Calculated properties

hybrid DFT (HSE06) gives CaPdPtAu$_4$ (I-4m2) a formation enthalpy of -0.42 eV atom⁻¹.

TM predicts that $\mathrm{Au_{Ni}}$ (site 3 of 3) in NbNi$_7$ (P-6m2) (1 of 21 replaced) has a DOS near E$_F$ (about ±0.4 eV) of 1.343 states/eV per atom.

optB88-vdW predicts that $\mathrm{Sn_{Al}}$ (4-fold site) in SrAg$_2$Al$_2$ (Cmme) (1 of 12 replaced) has a DOS near E$_F$ (about ±0.4 eV) of 0.472 states/eV per atom.

DFT (r2SCAN) predicts that the (100) surface of LuCuO$_3$ (Pnma) (thickness t = 9.1 Å) has an E$_{surf}$ of 1.21 J/m^2.

PBEsol+SOC gives TiMn$_2$Sb (Fm-3m) a DOS near E$_F$ (about ±0.2 eV) of 0.738 states/eV per atom, a max. atomic spin moment m$_s$ of 0.600 Bohr magnetons and a maximum magnitude of the site-projected orbital moment of 0.018 Bohr magnetons.

DFT (r2SCAN) predicts that the (11-20) surface of Ga$_3$Al$_2$P$_4$Sb (R3m) (thickness t = 3.9 Å) has an E$_{surf}$ of 0.61 J/m^2.

HISS predicts that a two-dimensional crystal of In$_6$Ga$_2$TeSe$_7$ (remark: doubtful) has an ionization potential (IP) of 6.55 eV.

DFT (PBEsol) gives $\mathrm{Si_{In}}$ (site 3 of 3) in In$_6$GaP$_7$ (Imm2) (1 of 12 replaced) a calculated largest E$_g$ near the Fermi energy of 0.627 eV and a calculated energy separation between the highest filled and lowest empty states of 0.000 eV.

rMS-RPBEl gives the (110) surface of Y$_2$PdGe (Amm2) (thickness t = 11.5 Å) (remark: doubtful: it includes the strain energy of another functional's geometry) an E$_{surf}$ of 1.03 J/m^2.

hybrid DFT (HSE06) gives the (0001) surface of Sn2Se3 (R-3c) (9.7 Å film) a vacuum work function of 4.77 eV.

DFT (r2SCAN) gives Sn substituting for Al (next to 4 Co and 4 Ni) in CoNi3Al4 (Pmmm) (1 in 16) a DOS near E$_F$ (about ±0.4 eV) of 0.436 states/eV per atom, a near-E$_F$ spin polarization of -14.64 %, a net spin magnetisation per cell of 3.705 Bohr magnetons and a max. atomic spin moment m$_s$ of 0.902 Bohr magnetons.

r2SCAN+D3(BJ)-ATM gives the (001) surface of copper(II) tantalate (P-1) (thickness t = 11.9 Å) (remark: not the ground state) a max. atomic spin moment m$_s$ of 0.705 Bohr magnetons.

TM gives SrCaPtAu (F-43m) (remark: doubtful: it includes the strain energy of another functional's geometry) a formation enthalpy of -0.59 eV atom⁻¹.

DFT (r2SCAN) predicts that the (100) surface of Ti2Si (I4/mcm) (12.2 Å film) has a vacuum work function of 2.89 eV.

r2SCAN+SOC gives $\mathrm{V_{Zn}}^{0}$ (site 2 of 3) in MgLa$_2$Cu$_3$Zn$_4$ (P-4m2) (periodic cell with 40 atoms) a DOS near E$_F$ (about ±0.4 eV) of 0.675 states/eV per atom.

r2SCAN+SOC gives the (110) surface of Ti$_2$TaNbC$_4$ (P4mm) (thickness t = 6.6 Å) a DOS near E$_F$ (about ±0.2 eV) of 0.240 states/eV per atom.